Calculated properties

Cs4FeO3 [No. 2] by r2SCAN+U+rVV10 -> cesium phonon band centre 69 cm-1, iron phonon band centre 214 cm-1, oxygen phonon band centre 278 cm-1
FeSbO4 (iron antimonate) [No. 65], 300 K by r2SCAN+U -> phonon frequency at 50% of cumulative κ_lat (grain size 100 nm) 143 cm-1, phonon frequency at 90% of cumulative κ_lat (grain size 100 nm) 317 cm-1
MgZrPt2Bi2 [No. 122] by r2SCAN -> 298 K rms displacement ⟨u_c²⟩^(1/2) of bismuth atoms 0.075 Å, rms vibrational amplitude of bismuth in a direction perpendicular to c at 298 K 0.076 Å
Na3TlBr6 [P21/c] by r2SCAN+rVV10 -> enthalpy of formation -1.29 eV/atom